Calculated properties

Within r²SCAN, a (112̄3)-oriented surface of hexagonal W₂Mn₃Si [P6₃/mmc] is found to have a γ_surf of 2.79 J m-2.
Within r²SCAN, the (101) surface of Cu2MnI4 [I-42m] is found to have a γ_surf of 0.11 J m-2.
Within r²SCAN, a (111)-oriented surface of orthorhombic V₅B₆ [Cmmm] is found to have a γ_surf of 3.31 J m-2.
Within r²SCAN, the (331) surface of DyThNi4 [F-43m] (no spin) is found to have a γ_surf of 1.38 J m-2.
A (101)-oriented surface of orthorhombic HfCuSi [Pnma] was studied in r²SCAN, where its γ_surf equals 2.10 J m-2.
Within r²SCAN, a (001)-oriented surface of orthorhombic CaY₂O₄ [Pnma] is found to have a γ_surf of 0.92 J m-2.
A (301)-oriented surface of tetragonal Pb₈Te [I4/mmm] was studied in r²SCAN, where its γ_surf equals 0.26 J m-2.
A (201̄)-oriented surface of monoclinic La₄IrO₇ [C2/m] was studied in r²SCAN, where its γ_surf equals 0.73 J m-2.